{"compound": "scandium oxybromide (ScOBr)", "space_group": "No. 129", "method": "r2SCAN+D4", "closest approach in energy of the top valence band to the next lower band around the VBM [eV]": 0.00, "hole effective mass in the lightest direction [m_e]": 0.78, "highest hole effective mass in any crystal direction [m_e]": 3.12, "separation ΔE between the top valence band and the next lower band at the hole band edge [eV]": 0.30, "avg. intralayer hole eff. mass [m_e]": 0.78}